Compound, Space group, System, Theory, Remark, Result
glassy InGaZnO4, -, "one H2 molecule, at one cell's bottleneck, in a ring of 1 Ga, 1 In, 2 Zn and 4 O atoms, centred 2 Å from the nearest atom of the undisturbed glass, closest contact H to Zn 1.97 Å", PBE0-D3(BJ) on r2SCAN+rVV10 geometries, "not checked against measurements; a learned potential made the glass; bonds of the glass change; for the intact gas, which may also react with the glass", "E_TS − E_gas for permeation (TS: highest point of the easiest path through the glass, gas: free-gas reference state) 1.63 eV; diffusion activation energy E_D (maximum along the most favourable pathway through the glass, measured from the most stable site) 1.43 eV"
4H-SiC, P63mc, "Br on C's site, 4H polytype, hexagonal (h) C site, charge +3, no free-carrier scattering, 1e20 defects/cm³", r2SCAN + T-matrix and Boltzmann transport, this method missed its lab check on dopants that give free carriers; the defect's scattering is probably a little low, average phonon-defect scattering rate at 2 THz due to force-constant changes only 0.12 ns⁻¹; average phonon-defect scattering rate at 3 THz due to force-constant changes only 0.64 ns⁻¹; average phonon-defect scattering rate at 4 THz due to force-constant changes only 2.2 ns⁻¹; average phonon-defect scattering rate at 6 THz due to force-constant changes only 22 ns⁻¹; average phonon-defect scattering rate at 8 THz due to force-constant changes only 160 ns⁻¹; average phonon-defect scattering rate at 12 THz due to force-constant changes only 93 ns⁻¹